Calculated properties

Formula  Space group  Method  Re ε_r at 633 nm wavelength  Imaginary part of the dielectric constant at a wavelength of 633 nm
intermetallic BaSn₂Bi₂  R-3m  r2SCAN+rVV10  19  30
zirconium tin phosphide (Zr₃SnP)  Cmcm  DFT (r2SCAN)  2.2  19